Relaxed structures from a DFT study of the ligand transfer Cl* + HCOOH → HCOO* + HCl, which hands HCOO to a top La atom (originally bonded to 8 Cl) on LaCl3(10-10)

They can include metastable forms and reference structures, such as a clean host or a free molecule. Learned potentials proposed many of the starting structures, and made any amorphous part.

A slab (CCl72H2La24O2), relaxed in r2SCAN+rVV10 with the first 24 atoms held:
101
Lattice="14.9225 0 0 7.4612 13.1115 0 0 0 27.5" pbc="T T F"
Cl 4.605 1.092 6.001
Cl 12.065 1.092 6
Cl 4.604 5.463 6
Cl 12.065 5.463 6
Cl 12.065 9.834 6
Cl 19.526 9.833 6
Cl 1.692 1.092 7.38
Cl 9.152 1.092 7.381
Cl 9.153 5.463 7.381
Cl 16.614 5.463 7.381
Cl 9.153 9.833 7.381
Cl 16.614 9.833 7.381
La 3.735 3.277 7.649
La 11.196 3.277 7.649
La 11.196 7.648 7.649
La 18.657 7.647 7.649
La 11.196 12.018 7.649
La 18.657 12.018 7.649
Cl 6.613 3.278 7.956
Cl 14.074 3.277 7.956
Cl 6.613 7.648 7.956
Cl 14.074 7.648 7.956
Cl 14.074 12.018 7.956
Cl 21.535 12.018 7.956
Cl 4.5 1.092 9.485
Cl 11.957 1.093 9.479
Cl 4.498 5.458 9.484
Cl 11.958 5.463 9.485
Cl 11.959 9.838 9.485
Cl 19.419 9.832 9.486
La 7.432 1.092 9.776
La 14.886 1.093 9.771
La 7.431 5.456 9.769
La 14.886 5.46 9.767
La 7.424 9.835 9.766
La 14.891 9.84 9.768
Cl 1.931 3.274 9.971
Cl 9.401 3.275 9.97
Cl 9.395 7.648 9.969
Cl 16.856 7.646 9.969
Cl 9.392 12.022 9.971
Cl 16.862 12.021 9.97
Cl 6.298 3.27 11.392
Cl 13.734 3.267 11.387
Cl 6.285 7.635 11.371
Cl 13.746 7.658 11.373
Cl 13.761 12.028 11.392
Cl 21.193 12.03 11.386
Cl 1.144 1.095 12.484
Cl 8.649 1.096 12.488
Cl 8.643 5.452 12.474
Cl 16.084 5.45 12.461
Cl 8.622 9.843 12.457
Cl 16.103 9.842 12.468
Cl 12.97 5.48 13.838
Cl 20.432 9.807 13.84
Cl 5.538 1.093 13.905
Cl 5.524 5.443 13.876
Cl 12.986 9.856 13.874
Cl 12.967 1.098 13.965
La 7.509 3.269 14.107
La 14.925 3.282 14.093
La 7.477 7.648 14.062
La 14.948 7.652 14.061
La 7.461 12.011 14.086
La 14.977 12.027 14.107
Cl 17.877 7.622 14.342
Cl 10.419 7.681 14.329
Cl 2.943 3.264 14.368
Cl 10.403 12.038 14.367
Cl 17.887 12.025 14.41
Cl 10.416 3.261 14.452
Cl 0.812 1.098 15.925
Cl 8.292 5.495 15.891
Cl 15.761 5.47 15.881
Cl 8.309 9.82 15.878
Cl 15.75 9.805 15.886
Cl 8.328 1.092 15.953
La 11.17 5.526 16.143
La 3.706 1.096 16.202
La 3.718 5.455 16.188
La 18.633 9.799 16.177
La 11.181 9.855 16.184
La 11.234 1.052 16.371
Cl 5.758 3.279 16.488
Cl 13.196 3.398 16.492
Cl 5.757 7.638 16.457
Cl 13.218 7.658 16.45
Cl 20.689 11.898 16.456
Cl 13.218 12.022 16.485
Cl 17.766 7.609 17.845
Cl 10.311 7.683 17.84
Cl 2.833 3.273 17.858
Cl 10.215 3.445 17.929
Cl 17.725 11.888 17.871
Cl 10.294 12.027 17.854
O 12.453 1.081 18.504
H 11.67 3.109 19.345
C 12.893 1.691 19.469
O 12.428 2.816 19.923
H 13.743 1.316 20.047

A slab (CCl72H2La24O2), relaxed in r2SCAN+rVV10 with the first 24 atoms held:
101
Lattice="14.9225 0 0 7.4612 13.1115 0 0 0 27.5" pbc="T T F"
Cl 4.605 1.092 6.001
Cl 12.065 1.092 6
Cl 4.604 5.463 6
Cl 12.065 5.463 6
Cl 12.065 9.834 6
Cl 19.526 9.833 6
Cl 1.692 1.092 7.38
Cl 9.152 1.092 7.381
Cl 9.153 5.463 7.381
Cl 16.614 5.463 7.381
Cl 9.153 9.833 7.381
Cl 16.614 9.833 7.381
La 3.735 3.277 7.649
La 11.196 3.277 7.649
La 11.196 7.648 7.649
La 18.657 7.647 7.649
La 11.196 12.018 7.649
La 18.657 12.018 7.649
Cl 6.613 3.278 7.956
Cl 14.074 3.277 7.956
Cl 6.613 7.648 7.956
Cl 14.074 7.648 7.956
Cl 14.074 12.018 7.956
Cl 21.535 12.018 7.956
Cl 4.498 1.092 9.481
Cl 11.961 1.092 9.485
Cl 4.497 5.464 9.485
Cl 11.959 5.457 9.485
Cl 11.959 9.832 9.485
Cl 19.42 9.838 9.485
La 7.424 1.092 9.77
La 14.893 1.092 9.776
La 7.426 5.463 9.765
La 14.892 5.456 9.771
La 7.431 9.839 9.77
La 14.887 9.834 9.765
Cl 1.941 3.276 9.969
Cl 9.392 3.273 9.972
Cl 9.396 7.647 9.968
Cl 16.857 7.649 9.969
Cl 9.402 12.021 9.969
Cl 16.853 12.023 9.972
Cl 6.269 3.27 11.384
Cl 13.763 3.269 11.393
Cl 13.748 7.637 11.374
Cl 6.286 7.658 11.374
Cl 13.73 12.026 11.383
Cl 21.224 12.027 11.393
Cl 1.192 1.092 12.484
Cl 8.602 1.091 12.492
Cl 8.627 5.456 12.458
Cl 16.106 5.455 12.47
Cl 8.644 9.84 12.47
Cl 16.087 9.842 12.46
Cl 5.51 5.485 13.849
Cl 12.971 9.811 13.848
Cl 13.006 1.092 13.902
Cl 12.986 5.438 13.877
Cl 20.446 9.858 13.876
Cl 5.517 1.092 13.975
La 7.459 3.297 14.074
La 14.985 3.27 14.108
La 14.945 7.641 14.068
La 7.483 7.654 14.068
La 7.523 12.025 14.107
La 14.917 11.999 14.078
Cl 10.418 7.624 14.345
Cl 17.878 7.672 14.345
Cl 2.969 3.263 14.425
Cl 10.401 3.25 14.376
Cl 10.429 12.032 14.422
Cl 17.86 12.046 14.378
Cl 0.855 1.092 15.949
Cl 8.281 1.095 15.942
Cl 8.306 5.473 15.879
Cl 15.753 5.487 15.89
Cl 8.291 9.806 15.888
Cl 15.767 9.822 15.88
La 11.208 1.092 16.21
La 3.709 5.493 16.184
La 11.179 5.453 16.187
La 11.171 9.802 16.183
La 18.64 9.843 16.188
La 3.758 1.088 16.39
Cl 13.223 3.281 16.492
Cl 5.785 3.382 16.475
Cl 13.22 7.636 16.459
Cl 5.758 7.658 16.459
Cl 13.243 11.914 16.474
Cl 20.686 12.014 16.492
Cl 10.308 7.607 17.847
Cl 17.768 7.688 17.847
Cl 10.29 3.257 17.854
Cl 2.819 3.413 17.881
Cl 10.275 11.877 17.877
Cl 17.756 12.037 17.856
H 7.345 1.218 17.998
O 5.013 1.092 18.497
O 7.208 1.213 18.972
C 5.945 1.142 19.282
H 5.789 1.132 20.365

A slab (CCl72H2La24O2), relaxed in r2SCAN+rVV10 with the first 24 atoms held:
101
Lattice="14.9225 0 0 7.4612 13.1115 0 0 0 27.5" pbc="T T F"
Cl 4.605 1.092 6.001
Cl 12.065 1.092 6
Cl 4.604 5.463 6
Cl 12.065 5.463 6
Cl 12.065 9.834 6
Cl 19.526 9.833 6
Cl 1.692 1.092 7.38
Cl 9.152 1.092 7.381
Cl 9.153 5.463 7.381
Cl 16.614 5.463 7.381
Cl 9.153 9.833 7.381
Cl 16.614 9.833 7.381
La 3.735 3.277 7.649
La 11.196 3.277 7.649
La 11.196 7.648 7.649
La 18.657 7.647 7.649
La 11.196 12.018 7.649
La 18.657 12.018 7.649
Cl 6.613 3.278 7.956
Cl 14.074 3.277 7.956
Cl 6.613 7.648 7.956
Cl 14.074 7.648 7.956
Cl 14.074 12.018 7.956
Cl 21.535 12.018 7.956
Cl 4.496 1.092 9.479
Cl 11.96 1.092 9.485
Cl 4.497 5.465 9.485
Cl 11.959 5.456 9.484
Cl 11.959 9.829 9.485
Cl 19.42 9.84 9.484
La 7.425 1.093 9.765
La 14.894 1.092 9.781
La 7.423 5.466 9.764
La 14.894 5.452 9.773
La 7.43 9.843 9.772
La 14.886 9.829 9.764
Cl 1.942 3.273 9.972
Cl 9.39 3.277 9.97
Cl 16.858 7.645 9.969
Cl 9.394 7.651 9.97
Cl 9.402 12.022 9.972
Cl 16.851 12.02 9.97
Cl 6.263 3.27 11.378
Cl 13.766 3.269 11.4
Cl 13.752 7.626 11.372
Cl 6.281 7.667 11.374
Cl 13.723 12.026 11.376
Cl 21.225 12.028 11.4
Cl 1.19 1.093 12.493
Cl 8.604 1.091 12.474
Cl 16.11 5.45 12.483
Cl 8.618 5.463 12.454
Cl 8.636 9.846 12.481
Cl 16.089 9.833 12.455
Cl 5.5 5.496 13.842
Cl 12.966 9.787 13.823
Cl 13.005 1.093 13.906
Cl 12.989 5.437 13.885
Cl 20.438 9.864 13.894
Cl 5.508 1.099 13.98
La 7.453 3.296 14.063
La 14.991 3.265 14.123
La 14.941 7.638 14.071
La 7.472 7.659 14.07
La 7.522 12.032 14.127
La 14.911 11.998 14.054
Cl 10.409 7.624 14.343
Cl 10.4 3.27 14.362
Cl 17.875 7.675 14.36
Cl 10.418 12.039 14.434
Cl 17.859 12.031 14.385
Cl 2.968 3.255 14.455
Cl 8.279 1.089 15.893
Cl 8.304 5.48 15.874
Cl 15.751 5.483 15.911
Cl 8.278 9.812 15.904
Cl 15.767 9.826 15.883
Cl 0.864 1.091 15.967
La 11.181 1.11 16.182
La 3.708 5.488 16.193
La 11.171 5.463 16.186
La 11.162 9.805 16.174
La 18.627 9.838 16.197
La 3.805 1.085 16.45
Cl 13.226 11.865 16.4
Cl 13.199 3.282 16.501
Cl 5.792 3.42 16.453
Cl 13.213 7.64 16.459
Cl 5.747 7.66 16.464
Cl 20.639 12.02 16.517
Cl 10.3 7.606 17.846
Cl 10.248 3.245 17.856
Cl 2.863 3.387 17.918
Cl 17.763 7.695 17.86
Cl 10.303 11.894 17.892
Cl 17.689 12.111 17.909
O 5.345 1.03 18.41
H 7.194 1.87 18.441
C 6.545 1.003 18.622
O 14.579 13.03 19.085
H 15.55 13.101 19.058

A slab (CCl71HLa24O2), relaxed in r2SCAN+rVV10 with the first 24 atoms held:
99
Lattice="14.9225 0 0 7.4612 13.1115 0 0 0 27.5" pbc="T T F"
Cl 4.605 1.092 6.001
Cl 12.065 1.092 6
Cl 4.604 5.463 6
Cl 12.065 5.463 6
Cl 12.065 9.834 6
Cl 19.526 9.833 6
Cl 1.692 1.092 7.38
Cl 9.152 1.092 7.381
Cl 9.153 5.463 7.381
Cl 16.614 5.463 7.381
Cl 9.153 9.833 7.381
Cl 16.614 9.833 7.381
La 3.735 3.277 7.649
La 11.196 3.277 7.649
La 11.196 7.648 7.649
La 18.657 7.647 7.649
La 11.196 12.018 7.649
La 18.657 12.018 7.649
Cl 6.613 3.278 7.956
Cl 14.074 3.277 7.956
Cl 6.613 7.648 7.956
Cl 14.074 7.648 7.956
Cl 14.074 12.018 7.956
Cl 21.535 12.018 7.956
Cl 4.501 1.095 9.484
Cl 11.956 1.092 9.481
Cl 4.501 5.46 9.484
Cl 11.956 5.463 9.481
Cl 11.958 9.838 9.486
Cl 19.419 9.829 9.486
La 7.435 1.097 9.775
La 14.885 1.096 9.769
La 7.434 5.457 9.775
La 14.885 5.459 9.769
La 7.426 9.831 9.764
La 14.887 9.834 9.764
Cl 1.932 3.277 9.97
Cl 9.402 3.277 9.971
Cl 9.398 7.645 9.972
Cl 16.853 7.643 9.97
Cl 9.392 12.023 9.97
Cl 16.859 12.021 9.972
Cl 6.302 3.278 11.394
Cl 13.728 3.278 11.382
Cl 6.295 7.632 11.384
Cl 13.734 7.648 11.373
Cl 13.756 12.035 11.384
Cl 21.195 12.019 11.374
Cl 1.141 1.111 12.472
Cl 8.653 1.109 12.496
Cl 8.654 5.446 12.496
Cl 16.064 5.444 12.472
Cl 8.623 9.842 12.454
Cl 16.084 9.824 12.454
Cl 5.529 1.108 13.893
Cl 12.956 1.083 13.875
Cl 5.529 5.447 13.892
Cl 12.957 5.473 13.875
Cl 20.44 9.806 13.857
Cl 12.979 9.859 13.856
La 7.5 3.277 14.121
La 14.889 3.279 14.113
La 7.492 7.648 14.084
La 14.933 7.647 14.063
La 7.471 12.021 14.062
La 14.952 12.019 14.085
Cl 17.865 7.604 14.34
Cl 10.414 7.713 14.343
Cl 17.875 11.954 14.343
Cl 10.403 12.062 14.339
Cl 2.927 3.278 14.366
Cl 10.375 3.277 14.595
Cl 0.802 1.101 15.9
Cl 8.302 1.052 15.939
Cl 8.303 5.503 15.939
Cl 15.724 5.455 15.9
Cl 15.752 9.81 15.87
Cl 8.29 9.857 15.869
La 11.2 0.943 16.232
La 3.696 1.11 16.193
La 3.698 5.446 16.192
La 11.2 5.613 16.232
La 18.635 9.764 16.178
La 11.173 9.902 16.177
Cl 5.759 3.278 16.498
Cl 13.116 3.278 16.526
Cl 5.751 7.63 16.474
Cl 13.234 7.717 16.471
Cl 13.212 12.035 16.473
Cl 20.696 11.951 16.472
Cl 17.743 7.597 17.843
Cl 10.282 12.072 17.842
Cl 2.828 3.278 17.854
Cl 10.303 7.836 17.861
Cl 17.764 11.831 17.862
O 10.582 2.166 18.133
O 10.586 4.393 18.135
C 10.506 3.279 18.706
H 10.358 3.278 19.795
